Ba2GaSnP (P21/m); r²SCAN+rVV10; mean phonon frequency: 124 cm-1; Debye temperature of the mean phonon frequency: 237 K; widest phonon gap: 124 cm-1; zero point energy: 23.0 meV/atom; isochoric specific heat at 298 K: 0.243 J/(g K)
Ba1 O6 Sr5 (C2/m); DFT-r2SCAN; mean phonon frequency (Ba): 107 cm-1; mean phonon frequency (Sr): 140 cm-1; mean phonon frequency (O): 286 cm-1